Compound  System  Method  Remark  Polarisation switching barrier [meV per formula unit]
polar Pca2₁ phase of HfO2 with 3.12 cat.% Ca and compensating vacancies on 1.56% of O sites  (001) film, +2% biaxial strain, one Hf31CaO63 SQS, lowest-barrier unconstrained switching path found, 32 f.u.  r2SCAN+rVV10  not checked against measurements; the path passes a structure below both polar states; its saddle is one of uniform reversal  16.6